Task: estimate the DFT (r2SCAN) result for AlSF (112̄2) [P6̄m2, #187].
Answer: surface energy per unit area 0.18 J/m^2

Task: estimate the DFT (r2SCAN) result for TiSn₄Ge₃O₁₂ [R3̄, #148].
Answer: ion-clamped dielectric constant (r²SCAN) 4.39

Task: estimate the DFT (r2SCAN) result for the (100) surface of LaThSiO4N [P21/c].
Answer: valence band maximum below the vacuum level 4.23 eV

Q: What does DFT (r2SCAN) give for TiNbMoAl₃Si₃ [Fdd2, #43]?
A: The average energy of a set of vacancies is 2.44 eV.